Calculated properties

[HSE] Sr-La-Ag compound SrLa₂Ag (P4mm), (1 1 0) facet, 8.0 Å film: computed electronic band gap = 0.00 eV
[DFT-LDA] GeI₂ (R3̄m), neutral interstitial iodine, 36-atom cell (remark: doubtful): total spin magnetic moment of the cell = 0.105 μB, largest local magnetic moment (spin contribution) = 0.047 μB
[PET-OMat-S (machine-learned potential)] ZnCd₄SeSTe₃ (Cm): isotropic shear modulus μ (Hill approximation) = 15.71 GPa, Young's modulus (Voigt–Reuss–Hill average) = 41.58 GPa, frequency of the highest optical mode at Γ in the computed cell = 242.5 cm-1, formation energy referenced to the Cm phases of ZnCd₄Se₂Te₃ and ZnCd₄S₂Te₃ = 4.294 meV per atom, Poisson's ratio (Voigt–Reuss–Hill average) = 0.323, longitudinal sound speed in the polycrystalline material = 3.353 km s⁻¹
[r²SCAN] Cu₃V₂O₈ (copper vanadium oxide) (P2₁/c), chlorine atom occupying an oxygen lattice site (site 2 of 4), 1 in 16 (remark: not the ground state): unit cell dimension a = 6.283 Å, lattice parameter b = 8.064 Å, c-axis length = 6.700 Å, mean dopant-site bond length (CN = 3) = 2.302 Å, relative change in volume per atom = 6.549 %